Within HSE06 on r2SCAN geometries, an O atom (bonded to 2 In and 1 Ga; 2.64 Å from the defect) at interstitial H (charge -1; as a hydroxyl; nearest metals Ga at 2.4 Å, In at 2.6 Å, In at 2.7 Å, Ga at 2.7 Å and Ga at 2.9 Å) in amorphous InGaZnO4 with a low mass density of 5.53 g cm⁻³ (remark: such values missed their lab check; a learned potential made the glass; metals trap two of the electrons, and in HSE06 such forms are almost never as stable as charge +1) is found to have a quadrupole coupling C_Q of ¹⁷O of 4.05 MHz. Al(acac)Cl2* on Al/Co-terminated CoAl(110) (acac: acetylacetonate) was studied in detailed balance with unit sticking on r2SCAN+rVV10//rev-vdW-DF2 (remark: the same calculation in rev-vdW-DF2 missed its lab check on binding energies; the slab's lower magnetic state isn't used), where its log10 of the desorption rate constant in s⁻¹ (200 °C) equals -6.5, its log10 of the desorption rate constant in s⁻¹ (300 °C) equals -1.9 and its log10 of the desorption rate constant in s⁻¹ (400 °C) equals 1.3. Within PBEsol, the band of the antisymmetric Si-Cl stretch of Cl bonded to Si (one mode per cell) at the reacting site after the step Si-H* + Si(nPr)Cl3 → Si-Si(nPr)Cl2* + HCl on H/Si(100)-(2×1) at 1 ML coverage (one H on each dimerized Si) (1.2 nm² supercell) (remark: not checked against measurements; the product may have lower forms; rough, from few k-points) is found to have an infrared intensity (per cell, summed over both in-plane directions) of 150 km/mol. Within r2SCAN+rVV10, wurtzite GaN with Sc on 41.7% of the cation sites ((0001) film at -3% biaxial strain, one quasi-random Ga28Sc20N48 cell, single domain) (remark: not checked against measurements) is found to have an elastic constant C11 of 296 GPa, an elastic constant C12 of 159 GPa, an elastic constant C13 of 137 GPa, an elastic constant C33 of 284 GPa and an elastic constant C44 of 57 GPa. Within transition-state theory on ωB97M-V//r2SCAN+rVV10, bis(ethylcyclopentadienyl)ruthenium adsorbed on a full inhibitor layer of butyl(dimethylamino)dimethylsilane (bound by SiMe2(nBu)(NMe2) + H* → SiC6H15* + C2H7N; 2.1 per nm²) on amorphous SiO2 film surface with an areal OH density of 4.1/nm² (1.45 nm² surface unit cell) (remark: not checked against measurements; one patch of a glass that a learned potential made; the slab has a lower form; with estimated vibrations) is found to have a Arrhenius activation energy of molecular desorption (250 °C) of 0.75 eV, a log10 of the rate constant of molecular desorption in s⁻¹ (150 °C) of 9.3, a log10 of the rate constant of molecular desorption in s⁻¹ (250 °C) of 11.1 and a log10 of the rate constant of molecular desorption in s⁻¹ (350 °C) of 12.2. An interstitial As atom (As_i) in molybdenite (molybdenum(IV) sulfide) (P63/mmc) was studied in HSE06 (remark: a lower state may be missing; this method missed its lab check), where its transition level above valence band (+2/+1) equals 0.43 eV, its transition level below conduction band (+2/+1) equals 1.02 eV, its transition level above valence band (+1/-1) equals 0.52 eV and its transition level below conduction band (+1/-1) equals 0.92 eV. Within ωB97M-V//ωB97X-D3(BJ), gaseous Ge(CH2tBu)Cl2 (name: dichloro(neopentyl)germanium) (remark: not checked against measurements) is found to have an adiabatic ionization energy of 7.26 eV. an O vacancy in a stack of amorphous HfO2 sandwiched between TaN(001) electrodes (in amorphous HfO2, 3.8 Å from the outermost electrode layer at interface 1, site with 3 Hf nearest neighbours, areal density 8.0×10¹³ cm⁻²) was studied in LAK (remark: one site in one model; not checked against measurements), where its formation energy at the electrode's Fermi level (against O2 molecules) equals 5.97 eV, its scavenging energy to move this site's O into the electrode (negative if favourable) (between the electrode's inner atoms) equals 4.86 eV, its scavenging energy to move this site's O into the electrode (negative if favourable) (in a vacancy of N that the electrode already has) equals 4.57 eV and its energy to move this site's O to the nearer interface (negative if favourable) equals 0.69 eV.